a (110)-stacked superlattice of perovskite-structured SrTiO3 and LaScO3 ((m, n) = (1, 1) cation planes, stress σ = 0, SG P21, apc ≤ bpc) was studied in LDA (remark: not checked against measurements), where its lattice constant a equals 3.928 Å, its lattice constant b equals 3.932 Å, its lattice constant c equals 3.921 Å, its volume per formula unit equals 60.55 Å³, its mean bond angle at the anions that join octahedra equals 156.9 degrees and its largest deviation of a cell angle from 90° equals 0.7 degrees.
rock-salt MgO with 1 Be for Mg in 16 formula units ((001) film at +1% biaxial strain, space group Cm, pseudocubic axes a ≤ b) was studied in LDA (remark: not checked against measurements), where its lattice constant a equals 4.188 Å, its lattice constant b equals 4.188 Å, its lattice constant c equals 4.122 Å, its volume per formula unit equals 18.07 Å³ and its largest deviation of a cell angle from 90° equals 0.2 degrees.
Pca2_1 ZrO2:(La,Ti) with 12.5% La and 6.25% Ti on the cation sublattice and 3.12% charge-compensating V_O on the O sublattice (fully relaxed Zr26La4Ti2O62 supercell, one special quasi-random structure) was studied in r2SCAN (remark: not checked against measurements; the polar phase is strongly distorted), where its lattice constant a equals 5.275 Å, its lattice constant b equals 5.163 Å and its lattice constant c equals 5.172 Å.
wurtzite AlN co-doped with Ca (8.33% of cation sites) and Si (8.33% of cation sites) ((0001) film, equibiaxial strain +3%, one SQS realization, cell contents Al40Ca4Si4N48) was studied in r2SCAN (remark: not checked against measurements), where its lattice constant a equals 3.239 Å and its lattice constant c equals 4.935 Å.